Calculated properties

HSE gives Sn substituting for Ti in anatase (titanium dioxide) (μ_tot(q = +1) = 1 μB, μ_tot(q = 0) = 0 μB) (remark: from an extrapolated curve; such values missed their lab check) a relaxation energy (charge +1, from the geometry of charge 0) of 1.05 eV and a Huang Rhys factor (charge +1, from the geometry of charge 0) of 24.
r2SCAN on HSE06 geometries gives Ag substituting for Al in alpha-alumina (charge -1, spin 1/2, about C1 symmetry, nucleus: O with 3 Al at 1.83 to 1.97 Å and 1 Ag at 2.17 Å, 2.17 Å from the atom with the most spin) a quadrupole coupling eQVzz/h of ¹⁷O of 2.20 MHz and a net spin on the atom (in its Voronoi cell) of 0.142 electrons.
r2SCAN-D4//ωB97X-D3(BJ) predicts that gaseous TeH(OtBu) (name: (tert-butoxo)hydridotellurium) (remark: not checked against measurements) has a vertical ionization energy of 8.11 eV, an adiabatic electron affinity of 0.97 eV and an anion vertical detachment energy of 1.87 eV.
LAK on r2SCAN geometries gives a Ga atom (bonded to 5 O at 1.86 to 2.03 Å) in amorphous In-Ga mixed oxide with a molar In-to-Ga ratio of 1:5 (quenched structure 4, no defects) (remark: such values missed their lab check; a learned potential made the glass) a quadrupole coupling C_Q of ⁷¹Ga of -12.8 MHz.